{"compound": "Ti(NMe2)4 adsorbed on bare Cu(111)", "system": "molecularly adsorbed at 0.67 per nm²", "method": "rev-vdW-DF2", "shortest N-Cu bond length between adsorbate and surface [angstrom]": 2.15}